optB88-vdW gives a neutral interstitial N atom (N_i) in Ca-Ag-Ga compound CaAg3Ga2 [P6/mmm, No. 191] (36-atom cell, from the pure elements) (remark: doubtful: it includes the strain energy of another functional's geometry) a defect formation energy of 0.3 eV.
PBEsol gives the neutral Fe vacancy (V_Fe) in manganese iron gallium carbide (Mn2FeGaC) [P4/mmm, No. 123] (30-atom cell, from the pure elements) a defect formation energy of 1.4 eV.
BEEF-vdW predicts that a neutral Se vacancy (site 3 of 3) in Pb3SnSe4 [Pmn21] (32-atom cell, from the pure elements) (remark: doubtful: it includes the strain energy of another functional's geometry) has a defect formation energy of 2.2 eV.
PBEsol gives the neutral Ti vacancy (V_Ti) (site 3 of 3) in CNTiW [P3, No. 143] (36-atom cell, from the pure elements) a defect formation energy of 7.2 eV.
AM05 gives a neutral Mo-on-Co antisite in MoCoNi2Si5 [I-4m2] (45-atom cell, from the pure elements) (remark: doubtful: it includes the strain energy of another functional's geometry) a defect formation energy of 2.1 eV.
LDA gives the neutral Sc vacancy (V_Sc) (next to 11 H) in FH11Sc4 [Cm, No. 8] (32-atom cell, from the pure elements) (remark: doubtful: it includes the strain energy of another functional's geometry) a defect formation energy of 5.4 eV.
MACE-MPA-0 (machine-learned potential) predicts that a neutral interstitial Li atom (Li_i) in CrPSe4 [P-1, No. 2] (36-atom cell, from the pure elements) (remark: doubtful: it includes the strain energy of another functional's geometry) has a defect formation energy of -1.4 eV.
PBEsol gives a neutral Ru-on-Ga antisite (Ru_Ga) in Zr-Ru-Pd-Ga compound ZrRuPdGa [I-4m2, No. 119] (32-atom cell, from the pure elements) a defect formation energy of 1.8 eV.
PBEsol gives a neutral interstitial Li atom (Li_i) in Br6GeSbTl [P312, No. 149] (27-atom cell, from the pure elements) a defect formation energy of -0.9 eV.
r2SCAN gives the neutral S vacancy (V_S) in palladium tin sulfide (PdSnS) [P213, No. 198] (24-atom cell, from the pure elements) a defect formation energy of 2.2 eV.
PBEsol predicts that a neutral Al-on-Pt antisite (Al_Pt) in Ti-Pt-Al compound Ti2PtAl3 [P63/mmc, No. 194] (36-atom cell, from the pure elements) has a defect formation energy of 2.0 eV.
r2SCAN+rVV10 predicts that the neutral Se vacancy (V_Se) (site 2 of 4) in a sheet of ordered In0.25Ga0.75Se (32-atom cell, from the pure elements) (remark: doubtful: it includes the strain energy of another functional's geometry) has a defect formation energy of 3.3 eV.
r2SCAN gives a neutral Mg-on-Cd antisite (Mg_Cd) (site 1 of 2) in magnesium cadmium zinc selenide (MgCd2Zn3Se6) [P3m1, No. 156] (36-atom cell, from the pure elements) a defect formation energy of -1.5 eV.
PET-MAD-S 1.6 (machine-learned potential) gives a neutral Nb-on-Ta antisite (Nb_Ta) in tantalum niobium germanide (TaNb4Ge3) [C2/c, No. 15] (32-atom cell, from the pure elements) a defect formation energy of -0.2 eV.
LDA gives a neutral interstitial H atom (H_i) in Ti-Nb-Ru-Al compound Ti2NbRuAl4 [Pmmm, No. 47] (32-atom cell, from the pure elements) (remark: doubtful: it includes the strain energy of another functional's geometry) a defect formation energy of -0.2 eV.
HSE06 predicts that a neutral In-on-Rh antisite (In_Rh) (site 1 of 3) in Ca-Rh-In-Ga compound Ca2Rh4InGa3 [P-4m2, No. 115] (30-atom cell, from the pure elements) (remark: doubtful: it includes the strain energy of another functional's geometry) has a defect formation energy of 2.1 eV.
revTPSS predicts that the neutral As vacancy (V_As) in Al2AsGaP2 [Cm, No. 8] (36-atom cell, from the pure elements) (remark: doubtful: it includes the strain energy of another functional's geometry) has a defect formation energy of 3.8 eV.
HSE06 gives the neutral Bi vacancy (V_Bi) in Pd-Au-Bi compound Pd3Au4Bi [I4/mmm, No. 139] (32-atom cell, from the pure elements) (remark: doubtful: it includes the strain energy of another functional's geometry) a defect formation energy of 1.3 eV.
PET-OMat-S (machine-learned potential) gives a neutral Se-on-S antisite (Se_S) (site 1 of 4) in Cd3S4Se4Zn5 [P3m1, No. 156] (48-atom cell, from the pure elements) a defect formation energy of 0.0 eV.
LDA gives a neutral Ni-on-Ta antisite (Ni_Ta) in tantalum nickel silicide (TaNiSi) [Pnma, No. 62] (24-atom cell, from the pure elements) (remark: doubtful: it includes the strain energy of another functional's geometry) a defect formation energy of 1.6 eV.
r2SCAN+rVV10 gives the neutral Sn vacancy (V_Sn) (site 3 of 6) in GeSi5Sn6 [P3m1, No. 156] (36-atom cell, from the pure elements) (remark: doubtful) a defect formation energy of 0.6 eV.
LDA predicts that the neutral O vacancy (V_O) (site 1 of 3) in a sheet of diarsenic trioxide (As2O3) (20-atom cell, O-rich) (remark: doubtful: it includes the strain energy of another functional's geometry) has a defect formation energy of 2.9 eV.
MACE-MPA-0 (machine-learned potential) predicts that a neutral Pd vacancy (site 2 of 3) in Nb2RuPd5 [Pbam] (32-atom cell, from the pure elements) has a defect formation energy of 2.1 eV.
HSE06 predicts that a neutral Se interstitial (Se_i) in BiGeSe2Y4 [P2/m, No. 10] (32-atom cell, from the pure elements) (remark: doubtful: it includes the strain energy of another functional's geometry) has a defect formation energy of 0.5 eV.
MS1 predicts that the neutral Te vacancy (V_Te) (site 1 of 3) in MoS5Te3W3 [P3m1, No. 156] (36-atom cell, from the pure elements) (remark: doubtful: it includes the strain energy of another functional's geometry) has a defect formation energy of 1.8 eV.
r2SCAN+D3(BJ) predicts that a neutral S interstitial (S_i) in platinum titanium niobium sulfide (PtTiNb2S8) [P3m1, No. 156] (36-atom cell, from the pure elements) has a defect formation energy of 1.5 eV.
PBEsol gives the neutral Al vacancy (V_Al) (12-fold site) in G-phase Al16Ni7Ti6 (29-atom cell, from the pure elements) a defect formation energy of 2.4 eV.
HSE06 gives the neutral Ba vacancy (V_Ba) (4-fold site) in Ba-Ga compound Ba3Ga2 [P4/mbm, No. 127] (30-atom cell, Ba-rich) (remark: doubtful: it includes the strain energy of another functional's geometry) a defect formation energy of 1.0 eV.
r2SCAN+SOC predicts that the neutral Ga vacancy (V_Ga) (site 2 of 3) in La-Cu-Ga-Al compound La2Cu3Ga4Al [P-4m2, No. 115] (30-atom cell, from the pure elements) has a defect formation energy of 2.0 eV.
HSE06 predicts that a neutral V vacancy (site 1 of 2) in V2CGe [R3m] (28-atom cell, from the pure elements) (remark: doubtful: it includes the strain energy of another functional's geometry) has a defect formation energy of 3.0 eV.
r2SCAN predicts that the neutral Te vacancy (V_Te) (3-fold site) in zirconium indium telluride (Zr4InTe8) [R-3m, No. 166] (26-atom cell, from the pure elements) has a defect formation energy of 2.9 eV.
r2SCAN+SOC gives the neutral Sr vacancy (V_Sr) (16-fold site) in Sr-Al-Sn compound Sr5Al5Sn [P-6m2, No. 187] (44-atom cell, from the pure elements) a defect formation energy of 1.6 eV.